DFT (PBEsol) predicts that monoclinic BaGd2S3 in C2/m, No. 12 has an energy of formation of -2.18 eV per atom.

SevenNet-l3i5 (machine-learned potential) gives trigonal CaBAsO5 in P3_121, No. 152 an energy of formation of -2.16 eV per atom.

r2SCAN meta-GGA predicts that monoclinic Ga2BiO5 in C2/c, No. 15 has an energy of formation of -1.59 eV per atom.

TM predicts that Sr3Ga2S6 in I4/mmm has an energy of formation of -1.49 eV per atom.

PET-OMat-S (machine-learned potential) gives tetragonal MgPdGa in I4mm, No. 107 an energy of formation of -0.56 eV per atom.

PET-OMat-S (machine-learned potential) predicts that Ba4SbTe2I in Cmme has an energy of formation of -1.60 eV per atom.

HSE06 hybrid DFT gives HgZnSi2O6 in P3m1 (remark: doubtful: it includes the strain energy of another functional's geometry) an energy of formation of -1.43 eV per atom.

SevenNet-l3i5 (machine-learned potential) gives Zr2Ti2Fe2As3 in Imm2 (remark: doubtful: it relaxed to a cell whose proportions differ from the given one's by over 8%) an energy of formation of -0.78 eV per atom.

PET-OMAD-S (machine-learned potential) predicts that rhombohedral In4GaAs4P in R3m, No. 160 has an energy of formation of -0.19 eV per atom.

r2SCAN meta-GGA gives tetragonal Au5Al in P4/mmm, No. 123 an energy of formation of -0.14 eV per atom.

r2SCAN meta-GGA gives rhombohedral Nb3Mo2Cu2 in R3m, No. 160 an energy of formation of 0.34 eV per atom.

revTPSS predicts that orthorhombic calcium magnesium oxide in Pmmn, No. 59 (remark: doubtful: it includes the strain energy of another functional's geometry) has an energy of formation of -2.82 eV per atom.